{"compound": "tetragonal silver(II) fluoride", "space_group": "I4/mcm, No. 140", "method": "MS0", "remark": "doubtful: it includes the strain energy of another functional's geometry", "formation energy [eV/atom]": -1.15, "measured": "AgF2 (Pbca): formation enthalpy -354 kJ/mol (298.15 K)"}
{"compound": "rhombohedral intermetallic Mg4Pt2Ag", "space_group": "R-3m, No. 166", "method": "r²SCAN", "lattice constant a [Å]": 4.511, "lattice constant c [Å]": 21.44}
{"compound": "hexagonal tin cobalt germanide (SnCo3Ge2)", "space_group": "P6/mmm, No. 191", "method": "r²SCAN", "lattice constant a [Å]": 5.120, "lattice constant c [Å]": 3.780}
{"compound": "Sc5Ge2Te2", "space_group": "Cmce", "system": "Sn substituting for Ge, 1 in 8", "method": "PBEsol", "density of states within about 0.4 eV of the Fermi level [states/eV per atom]": 0.812}
{"compound": "rhombohedral yttrium scandium aluminum oxide (Y2ScAlO6)", "space_group": "R-3, No. 148", "method": "GW (G0W0@HSE06)", "calculated widest gap near the Fermi level [eV]": 6.878, "calculated gap between filled and empty levels [eV]": 6.878}
{"compound": "tetragonal scandium hafnium tantalum oxide (ScHfTaO6)", "space_group": "P4_2nm, No. 102", "system": "(100) surface, 4.8 Å film", "method": "r2SCAN+D3(BJ)-ATM", "ionization energy [eV]": 8.03}
{"compound": "cubic calcium titanium oxide (Ca6TiO8)", "space_group": "Fm-3m, No. 225", "method": "B3LYP", "calculated widest gap near the Fermi level [eV]": 5.459, "calculated gap between filled and empty levels [eV]": 5.459}
{"compound": "MnP-type platinum silicide", "method": "MN12-L", "density of states within about 0.4 eV of the Fermi level [states/eV per atom]": 0.233}
{"compound": "RbMnO6I", "space_group": "P312", "system": "neutral Mn interstitial, 27-atom cell, from the pure elements", "method": "r²SCAN", "formation energy [eV]": -0.11}
{"compound": "monoclinic zirconium niobium nickel phosphide (ZrNbNiP)", "space_group": "P2_1/m, No. 11", "method": "PBEsol", "density of states within about 0.2 eV of the Fermi level [states/eV per atom]": 0.790, "shear modulus (Hill average) [GPa]": 103.2, "Young's modulus (Hill average) [GPa]": 263.6, "Poisson's ratio (Hill average)": 0.277, "longitudinal speed of sound in a polycrystal [km/s]": 6.683, "transverse speed of sound in a polycrystal [km/s]": 3.713}
{"compound": "tetragonal intermetallic MoSn5", "space_group": "I4/mcm, No. 140", "system": "neutral antisite Sn on the Mo sublattice, 24-atom cell", "method": "HISS", "density of states within about 0.4 eV of the Fermi level [states/eV per atom]": 0.342}
{"compound": "orthorhombic lanthanum yttrium oxide", "space_group": "Pnma, No. 62", "system": "(100) surface, 6.0 Å film", "method": "vdW-DF-cx", "ionization energy [eV]": 5.00}